Within LDA, B2 CoGa (space group #221) is found to have a density of states within about 0.4 eV of the Fermi level of 0.617 states/eV per atom.
Within LDA, ZrTa2AlC2 (space group #194) is found to have a density of states within about 0.4 eV of the Fermi level of 0.286 states/eV per atom.
Within r²SCAN, W2Nb2Ge3Si5 (space group #99) is found to have a density of states within about 0.4 eV of the Fermi level of 0.247 states/eV per atom.
TaNb2P5 (space group #36) was studied in TASK, where its density of states within about 0.4 eV of the Fermi level equals 0.378 states/eV per atom.
Within TPSS, α-Zr (space group P63/mmc) is found to have a density of states within about 0.4 eV of the Fermi level of 1.171 states/eV per atom.
Within LDA, Ag2PbSe2Te (space group #36) (fixed Ag2SnSe2Te cell) is found to have a density of states within about 0.4 eV of the Fermi level of 0.401 states/eV per atom.
Within r2SCAN+rVV10, Ni5PtB6 (space group Cm) is found to have a density of states within about 0.4 eV of the Fermi level of 0.271 states/eV per atom.
Ti2WPd (space group #71) was studied in r2SCAN+rVV10, where its density of states within about 0.4 eV of the Fermi level equals 0.506 states/eV per atom.
Within PBEsol, NiPdAu2Sn8 (space group #139) is found to have a density of states within about 0.4 eV of the Fermi level of 0.448 states/eV per atom.
Ge4As7N (space group R3) (on the lattice of Si4As7N) was studied in HSEsol, where its density of states within about 0.4 eV of the Fermi level equals 0.178 states/eV per atom.
VIr5 (space group Cmmm) was studied in HSE06, where its density of states within about 0.4 eV of the Fermi level equals 0.509 states/eV per atom.
MnIr3 (space group #123) ((110)-plane biaxial strain: +1.5%) was studied in PBEsol (remark: not the ground state), where its density of states within about 0.4 eV of the Fermi level equals 1.022 states/eV per atom, its highest zone-centre vibration of the computed cell equals 243.7 cm⁻¹, its largest spin moment on one atom equals 2.491 μB, its energy relative to the unstrained cell equals 12.82 meV/atom and its mean in-plane stress, positive in tension equals 9.766 GPa.
Hf2MoPt (space group #123) was studied in rev-vdW-DF2, where its density of states within about 0.4 eV of the Fermi level equals 0.649 states/eV per atom.
Within LDA, Hf2NbAu (space group #123) is found to have a density of states within about 0.4 eV of the Fermi level of 1.002 states/eV per atom.
Hf4RhZn (space group P4/mmm) was studied in PBEsol+SOC, where its density of states within about 0.4 eV of the Fermi level equals 0.673 states/eV per atom.
Ti3Te5Se (space group #157) was studied in LDA, where its density of states within about 0.4 eV of the Fermi level equals 0.538 states/eV per atom.
L10 MnPd (space group #123) ((001)-plane biaxial strain: +1%) was studied in LAK, where its density of states within about 0.4 eV of the Fermi level equals 0.302 states/eV per atom and its largest spin moment on one atom equals 4.148 μB. In experiments on unstrained MnPd (CuAuI type, P4/mmm), the ordered moment is 4.4 μB (for Mn, 298 K, neutron diffraction).
CGe2Pb3Si2 (space group #8) was studied in HSE06, where its density of states within about 0.4 eV of the Fermi level equals 0.070 states/eV per atom and its energy of mixing from CGe2Si5 and CGe2Pb5 in the I-42m structure equals 138.5 meV/atom.
Within rev-vdW-DF2, ScZrRuPt (space group #119) is found to have a density of states within about 0.4 eV of the Fermi level of 0.706 states/eV per atom.
TiTa5C6 (space group P-3m1) was studied in rSCAN, where its density of states within about 0.4 eV of the Fermi level equals 0.295 states/eV per atom.
Sc2ZrPdPt2 (space group #15) ((001)-plane biaxial strain: +2%) was studied in PBEsol, where its density of states within about 0.4 eV of the Fermi level equals 0.523 states/eV per atom, its energy relative to the unstrained cell equals 10.97 meV/atom and its mean in-plane stress, positive in tension equals 4.698 GPa.
Within BEEF-vdW, TiZn2Si (space group #12) is found to have a density of states within about 0.4 eV of the Fermi level of 0.380 states/eV per atom.
Within optB86b-vdW, Pt5In (space group P2/m) is found to have a density of states within about 0.4 eV of the Fermi level of 0.853 states/eV per atom.
MoRu3 (space group Pm-3m) was studied in r²SCAN, where its density of states within about 0.4 eV of the Fermi level equals 0.895 states/eV per atom and its highest zone-centre vibration of the computed cell equals 227.2 cm⁻¹.